| compound | space group | theory | mean interatomic distance between cobalt and its 12 nearest neighbouring atoms [Å] |
|---|---|---|---|
| orthorhombic intermetallic Fe2Co2Ni | Imm2 | DFT (PBE) | 2.516 |